Simulation summary

Q: What does HSE06 give for an O vacancy near the interface of amorphous Y2O3 on amorphous SiO2 (1.7 Å into the amorphous Y2O3 from interface 1, at a site bonded to 4 Y) (remark: one site in one model; a metastable level; the glass itself may hold the carrier; not converged with the cell's size; a lower structure may be missing; this method missed its lab check)?
A: The (+2/+1) charge transition level above the a-Y2O3 VBM is 4.49 eV, the energy from the +2/+1 transition level up to the amorphous Y2O3 CBM is 0.67 eV, the (+2/+1) charge transition level above the a-SiO2 VBM is 5.97 eV and the energy from the +2/+1 transition level up to the amorphous SiO2 CBM is 1.50 eV.